First-principles data

At the DD-RSH-CAM level, N$_\text{O}$ in ordered Hf$_{0.5}$Zr$_{0.5}$O$_2$ (P-1) (ordered alloy, Wyckoff position 2i with 1 Hf, 2 Zr and 1 O neighbors at an average distance of 2.20 Å) (remark: this method missed its lab check on levels) shows a zero-phonon energy for electron capture at a centre of charge 0 of 3.66 eV, a Franck–Condon shift for electron capture at charge 0 of 1.22 eV, an average phonon energy for electron capture in charge state 0 of 54 meV, a Huang–Rhys factor S (lower bound, electron capture, q = 0) of 22.5, a classical barrier for nonradiative electron capture in the 0 charge state of 1.23 eV and a peak photon energy emitted if electron capture by the 0 charge state is radiative of 2.45 eV.

At the r²SCAN+rVV10 with HSE06 band edges level, Sb$_\text{Mo}$ in molybdenite (molybdenum disulfide) (P6$_3$/mmc) (remark: this method missed its lab check on levels) shows a zero-phonon energy for electron capture at a centre of charge 0 of 1.15 eV, a Franck–Condon shift for electron capture at charge 0 of 0.04 eV and an emission linewidth at room temperature for electron capture by the 0 charge state of 0.11 eV.

According to r²SCAN with HSE06 band edges, O$_\text{F}$ in calcium fluoride (Fm-3m) (remark: this method missed its lab check on levels) has a zero-phonon energy for electron capture at a centre of charge 0 of 5.28 eV, a Franck–Condon shift for electron capture at charge 0 of 1.96 eV, an average phonon energy for electron capture in charge state 0 of 43 meV, a Huang–Rhys factor S (lower bound, electron capture, q = 0) of 46.0, a classical barrier for nonradiative electron capture in the 0 charge state of 1.41 eV and an emission linewidth at room temperature for electron capture by the 0 charge state of 0.83 eV.

At the DD-RSH-CAM level, Co$_\text{Mg}$ in B1 magnesium oxide (remark: this method missed its lab check on levels) shows a zero-phonon energy for electron capture at a centre of charge +1 of 5.57 eV, a Franck–Condon shift for electron capture at charge +1 of 1.53 eV, an average phonon energy for electron capture in charge state +1 of 78 meV, a Huang–Rhys factor S (lower bound, electron capture, q = +1) of 19.6, a classical barrier for nonradiative electron capture in the +1 charge state of 2.66 eV and a peak photon energy emitted if electron capture by the +1 charge state is radiative of 4.04 eV.